Calculated properties

1. BeZn₃S₂Se₂ (Cmm2), (001) biaxial strain, ε = -0.5%: DFT (r2SCAN) minimum optical phonon frequency ω_min at the Γ point (imaginary modes negative) 82.70 1/cm, mean electronic dielectric constant ε∞ 5.746, zero-frequency electronic refractive index (directional average) 2.397